Computed values

alpha-quartz silica (space group P3221), F_O–F_i pair, charge 0, atom: F with 1 Si at 1.59 Å, part of the defect, the higher in binding energy of 2 such by HSE06 ΔSCF on r2SCAN geometries (remark: such values missed their lab check, which had only other elements) → F 1s core-level shift with respect to F_O in the +1 charge state -3.76 eV
clean α-Al2O3(0001) surface, F atom (bonded to Al of the surface) of reacted CF2 (split into CF (on Al and O) and F (on Al)), coverage 0.73 per nm² by r2SCAN ΔSCF on r2SCAN+rVV10 geometries (remark: not checked against measurements; other products may be lower) → F 1s CLS vs. C-bonded F in gas-phase CF2 -5.82 eV, initial-state term of ΔE_B(F 1s) relative to F attached to C in CF2 gas -4.72 eV, final-state component ΔE_final of the F 1s shift from F bonded to C in CF2 gas -1.10 eV